1. isolated Al adatom on Au(111) under 3% biaxial compressive strain: transition-state theory on PBEsol with r2SCAN+rVV10's prefactor (remark: not checked against measurements; only a scale, as the barrier is under 3 kT) rate constant k_hop(250 °C) per path, easiest direction 3.2e+11 s⁻¹, rate constant k_hop(400 °C) per path, easiest direction 5.5e+11 s⁻¹
2. bare NiAl(110), ordered monolayer of C6H6O (R-OH → RO* + ½ H2, R = phenyl), 4.33 molecules per nm², 2 per cell: rev-vdW-DF2 (remark: not checked against measurements) monolayer formation energy per molecule from the uncoated substrate and the vapor (negative values favorable) -1.19 eV, areal reaction energy ΔE/A (uncoated surface and gas as reference, ΔE < 0 favorable) -5.1 eV/nm², substrate workfunction (WF) before SAM deposition 4.92 eV
3. gallium antimonide (F-43m), Sb primary knock-on atom (PKA), E_PKA = 15.7 eV, one run, T = 0 K, 144 atoms, CN = 4 (Ga), initial velocity along [0.17 -1 0.01], 48° off the PKA→bonded neighbor vector, impact parameter b = 1.8 Å to Ga 4.8 Å ahead: r2SCAN molecular dynamics time of maximum potential energy 225.0 fs, recoil atom displacement at peak potential energy 4.22 angstrom, d_min(Ga–Ga) reached in the cell 2.17 angstrom, Ga–Sb distance of closest approach in the simulation cell 2.17 angstrom, d_min(Sb–Sb) reached in the cell 2.45 angstrom
4. Zn adatom defect in free-standing monolayer WS2 (2H phase): r2SCAN+rVV10 (remark: not checked against measurements) binding energy of the free neutral atom to the sheet (positive if bound) 0.17 eV
5. unsupported 6-cation-layer (010) slab cleaved from ferroelectric o-ZrO2 (Pca21), polar c axis, bare surfaces: HSE06 on r2SCAN+rVV10 geometries (remark: not checked against measurements; it may have no barrier to the lower form; only metastable) specific surface energy (mean of both faces) 1.75 J m⁻², energy difference E − E_m (m: bulk monoclinic P21/c phase) 549.5 meV per cation, absolute value of the vacuum-level discontinuity across the film 0.00 eV
6. Ru(cod)(CO)3 adsorbed on Ru(0001) precovered with 7.5 NH per nm², 1.59 nm² cell, cod: 1,5-cyclooctadiene: rev-vdW-DF2 (remark: it may split as it lands; the layer has a lower arrangement that the search missed) shortest ruthenium-ruthenium bond from adsorbate to surface 2.75 angstrom, shortest C–Ru bond length between adsorbate and surface 2.04 angstrom, shortest O–Ru bond length between adsorbate and surface 2.21 angstrom, max. Ru-C bond length (adsorbate) 2.52 angstrom, d_max(C-C) within the adsorbate 1.54 angstrom, max. C-O bond length (adsorbate) 1.25 angstrom
7. Ti on Zr's site in amorphous ZrB2, mean over sites: r2SCAN meta-GGA (remark: not checked against measurements; a learned potential made the glass) E_f of the substitutional defect relative to bulk Ti and bulk Zr 0.07 eV
8. rhodium metal (Fm-3m), cleavage fracture along a (111) sheet of He_i defects, helium sheet concentration 4.0/nm², equivalent to 1 in every 4 primitive planar cells, neutral supercell, split at an interlayer distance of 2.19 Å: r2SCAN meta-GGA (remark: not checked against measurements; r2SCAN probably overstates the clean faces' magnetism) change in work of separation per He solute atom vs. the undoped crystal, without surface relaxation -3.37 eV, ideal cleavage strength (rigid separation) 16.9 GPa, relative change in cohesive strength (peak traction) vs. the pure crystal -51.1 %